MgZn₄Se₅ (Pmn2₁) by r²SCAN => heat of formation -0.94 eV per atom
GeSb3Te6 (R-3m) by r2SCAN+rVV10 => heat of formation -0.09 eV per atom